Calculated properties

| compound | symmetry | method | remark | E_form [eV atom⁻¹] | experiment |
|---|---|---|---|---|---|
| RbBiSTe | R3m, no. 160 | vdW-DF3-opt2 | doubtful: it includes the strain energy of another functional's geometry | -0.76 | - |
| CdMg2S2Se | R3m, no. 160 | DFT-HSE06 | - | -1.25 | - |
| MoRu2Ni2 | I4mm, no. 107 | DFT-HSE06 | - | 0.27 | - |
| Hf5ZrC | Cm, no. 8 | PET-MAD-S 1.6 (machine-learned potential) | - | -0.28 | - |
| CsPbGaCl6 | P312, no. 149 | MACE-MPA-0+D3(BJ) (machine-learned potential) | - | -1.53 | - |
| MoAgZn2 | P4/mmm, no. 123 | RPA@r²SCAN | - | 0.02 | - |
| LiPbSeI | R3m, no. 160 | rMS-RPBEl | - | -0.80 | - |
| KLaO2 | P63/mmc | DFT-PBEsol | - | -2.68 | - |
| Y2ScCu2AgO6 | C2, no. 5 | DFT-r2SCAN | - | -2.54 | - |
| CsNO2 | C2 | DFT (LDA) | - | -1.19 | CsNO2 (Pm-3m): formation enthalpy -85 kcal/mol (298 K) |
| MgZn4Se5 | R-3m, no. 166 | DFT (LDA) | - | -0.59 | - |
| Mg2CdZn2Te5 | R3m, no. 160 | DFT-PBEsol | - | -0.55 | - |
| LaAgCdSb2 | P3m1, no. 156 | DFT-PBEsol | - | -0.53 | - |
| CaGa2S4 | Cccm, no. 66 | DFT-PBEsol | - | -1.16 | - |
| CaCdZn2S4 | Amm2, no. 38 | MACE-MPA-0+D3(BJ) (machine-learned potential) | - | -1.04 | - |
| In7NP6 | R3m, no. 160 | DFT-r2SCAN | - | -0.25 | - |
| NiCN2 | Cmcm | DFT-PBEsol | - | 0.22 | - |
| CaZn3Se3Te | R3m | DFT-PBEsol | - | -0.80 | - |
| CaCu5 | F-43m | DFT-HSE06 | doubtful: it includes the strain energy of another functional's geometry | -0.03 | - |
| SrAlSi | I41md, no. 109 | rSCAN | doubtful: it includes the strain energy of another functional's geometry | -0.43 | - |
| RbAgPo | P4/nmm, no. 129 | DFT-PBEsol | - | -0.45 | - |
| CsInBr2 | C2/c, no. 15 | PET-OMat-S (machine-learned potential) | doubtful: it relaxed to a cell whose proportions differ from the given one's by over 8% | -1.35 | - |
| Cd2SnPbPSb3 | P1, no. 1 | DFT-r2SCAN | - | -0.04 | - |
| CaSb2O6 | C2/m, no. 12 | DFT-HSE06 | - | -1.79 | - |